Computed values

[r2SCAN ΔSCF on HSE06+D3(BJ) geometries] non-crystalline HfO₂ on top of a single MoS₂ monolayer, S atom (bonded to 3 Mo at 2.39 to 2.40 Å; 2.9 Å from the defect's centre; 1.5 Å into the monolayer MoS2 from the interface) at an O vacancy (charge +2; 1.1 Å into the amorphous HfO2 from the interface) in a stack (remark: atoms' shifts narrowly missed their lab check; one small model of the interface; the defect has rebonded away from its first site): S 2p CLS referenced to the mean line inside the monolayer MoS₂ without the defect = 0.17 eV
[PBEsol ΔSCF on r2SCAN geometries] monoclinic hafnium(IV) oxide (space group P2₁/c, No. 14), lithium in an interstitial position adjacent to sulfur substituting for oxygen, charge +1, on the O site with 3 Hf at 2.04 to 2.14 Å, atom: S with 5 Hf at 2.37 to 3.27 Å, 7 O at 2.66 to 2.98 Å and 1 Li at 2.68 Å, part of the defect (remark: such values missed their lab check, which had only other elements): S 2p BE shift referenced to the sulfur-on-oxygen defect with charge 0 = 0.25 eV
[HSE06 ΔSCF on r2SCAN geometries] 4H-carborundum (space group P6₃mc, No. 186), fluorine in an interstitial position adjacent to sulfur substituting for carbon, 4H polytype, charge -1, on the C site with 4 Si at 1.88 to 1.90 Å, atom: S with 4 Si at 2.20 to 2.30 Å and 1 F at 2.32 Å, part of the defect (remark: such values missed their lab check, which had only other elements): S 2p BE shift referenced to the sulfur-on-carbon defect with charge +2 = -1.98 eV